1. tetragonal Sc5SnSe4 (I4/m, tetragonal): TPSS electronic DOS in a window of about ±0.2 eV centered on the Fermi energy 0.507 states/eV per atom
2. tetragonal SrCo2SiGe (I4mm, tetragonal): GGA-PBEsol (remark: without LO-TO splitting) highest phonon wavenumber at q = 0 (without LO–TO splitting) 396 cm⁻¹